Crystal	Symmetry	Case	Functional	Result
elemental rhodium	#225	foreign Ag atom on the (111) crystal face, Ag adsorbed against a close-packed step (type B, triangular microfacet), adatom spacing 8.0 Å along the step, unreconstructed vicinal (332) with 12.3 Å terraces	PBEsol	height relative to the unrelaxed step edge 0.03 angstrom; in-plane offset Δx from the unrelaxed step edge in the step-down direction 2.32 angstrom; shortest Ag-Rh interatomic distance 2.71 angstrom
copper	#225	foreign Pd atom on the (111) crystal face, Pd adsorbed against a close-packed step (type B, triangular microfacet), adatom spacing 7.6 Å along the step, unreconstructed vicinal (332) with 11.7 Å terraces	PBEsol	height relative to the unrelaxed step edge -0.08 angstrom; in-plane offset Δx from the unrelaxed step edge in the step-down direction 2.12 angstrom; shortest Pd-Cu interatomic distance 2.47 angstrom
W	Im-3m	solute Ru on the (110) surface, unreconstructed, with the step along [1-11], on the vicinal (5 4 -1) surface with terraces 11.6 Å wide, one Ru per 8.2 Å of step, with Ru attached to the step as an adatom	PBEsol	height relative to the unrelaxed step edge -0.33 angstrom; in-plane offset Δx from the unrelaxed step edge in the step-down direction 2.42 angstrom; shortest Ru-W interatomic distance 2.41 angstrom
molybdenum	#229	S atom adsorption on the (110) surface, unreconstructed vicinal (5 4 -1) surface, steps along [1-11], terrace width 11.5 Å, one S per 8.1 Å of step length, S at a step site, bound to 2 step-edge and 1 step-foot Mo atoms	PBEsol	height relative to the unrelaxed step edge 0.27 angstrom; in-plane offset Δx from the unrelaxed step edge in the step-down direction 1.76 angstrom; shortest S-Mo interatomic distance 2.38 angstrom